bare TiN(100), reaction Ru(cymene)(chd) → Ru(chd)* + cymene* (Ru(cymene)(chd) = (1,3-cyclohexadiene)(p-cymene)ruthenium) at a full inhibitor layer of acetylacetone (enol) (bound by Hacac → C5H7O2* + ½ H2; 3.4 per nm²), less one molecule per cell,, 1.78 nm² cell, gas at 10 Pa
functional: transition-state theory on r²SCAN+rVV10
remark: not checked against measurements; from a constrained structure, not a true saddle; its electronic state is in doubt; with estimated vibrations
log10 of the prefactor of the reaction from the adsorbed state in s⁻¹ (250 °C): 12.6
log10 of the rate constant of the reaction from the adsorbed state in s⁻¹ (250 °C): -35.7

clean (110) surface of tungsten, reaction SiH3(NSi2H6) → SiH3* + NSi2H6* at a full inhibitor layer of butanethiol (bound by BuSH → C4H9S* + ½ H2; 6.1 per nm²), less one molecule per cell,, 1.48 nm² cell, gas at 10 Pa
functional: transition-state theory on r²SCAN+rVV10
remark: not checked against measurements; from a constrained structure, not a true saddle; other bonds change too; the inhibitors move aside, over an unknown barrier; the reference layer relaxed to a lower form; the top may be a constrained point on the way into the layer; with estimated vibrations
log10 of the prefactor of the reaction from the adsorbed state in s⁻¹ (250 °C): 12.1
log10 of the rate constant of the reaction from the adsorbed state in s⁻¹ (250 °C): 4.3

amorphous HfO2 with 6.7 OH per nm², reaction O-H* + HfCp(OMe)3 → O-Hf(OMe)3* + CpH (HfCp(OMe)3 = (cyclopentadienyl)trimethoxohafnium) at a full inhibitor layer of butanethiol (bound by BuSH + OH* → C4H9S* + H2O; 3.3 per nm²), less one molecule per cell,, 1.19 nm² cell, gas at 10 Pa
functional: transition-state theory on r²SCAN+rVV10
remark: not checked against measurements; one patch of a glass that a learned potential made; with estimated vibrations
log10 of the prefactor of the reaction from the adsorbed state in s⁻¹ (250 °C): 10.8
log10 of the rate constant of the reaction from the adsorbed state in s⁻¹ (250 °C): -2.8

bare Cu(111), reaction MoO2Cl2 → MoO2Cl* + Cl* at a full inhibitor layer of butylphosphonic acid (bound by BuPO3H2 → PC4H10O3* + ½ H2; 5.4 per nm²), 1.48 nm² cell, gas at 10 Pa
functional: transition-state theory on r²SCAN+rVV10
remark: not checked against measurements; an inhibitor lifts off the surface, over an unknown barrier; from a constrained structure, not a true saddle; includes a rearrangement of the surface; the inhibitors move aside, over an unknown barrier; the top may be a constrained point on the way into the layer; with estimated vibrations
log10 of the prefactor of the reaction from the adsorbed state in s⁻¹ (400 °C): 12.6

bare Ru(0001), reaction Hf(NMe2)4 → Hf(NMe2)3* + NMe2* (Hf(NMe2)4 = tetrakis(dimethylamido)hafnium) at a full inhibitor layer of 1-hexene (bound by BuCHCH2 → C6H11* + ½ H2; 4.4 per nm²), 1.57 nm² cell, gas at 10 Pa
functional: transition-state theory on r²SCAN+rVV10
remark: not checked against measurements; from a constrained structure, not a true saddle; with estimated vibrations
log10 of the prefactor of the reaction from the adsorbed state in s⁻¹ (250 °C): 8.6
log10 of the rate constant of the reaction from the adsorbed state in s⁻¹ (250 °C): -33.8